Simulation summary

Q: What does DFT-r2SCAN give for TiTaMnRu (P4mm)?
A: The mean Bader basin volume (Ti) is 9.5 Å³, the mean Bader basin volume (Ta) is 13.9 Å³, the mean Bader basin volume (Mn) is 14.8 Å³ and the mean Bader basin volume (Ru) is 19.0 Å³.

Task: estimate the DFT-r2SCAN result for orthorhombic Ga₅InLa₆ (Immm, #71).
Answer: mean Bader basin volume (La) 25.1 Å³, mean Bader basin volume (In) 32.5 Å³ and mean Bader basin volume (Ga) 29.6 Å³

Q: What does DFT-r2SCAN give for orthorhombic PtNb₆Ti (Amm2, #38)?
A: The mean Bader basin volume (Ti) is 11.1 Å³, the mean Bader basin volume (Nb) is 17.2 Å³ and the mean Bader basin volume (Pt) is 24.1 Å³.

Task: estimate the DFT-r2SCAN result for orthorhombic Zr₃MgN (Cmcm, #63).
Answer: mean Bader basin volume (Mg) 8.9 Å³, mean Bader basin volume (Zr) 23.7 Å³ and mean Bader basin volume (N) 13.5 Å³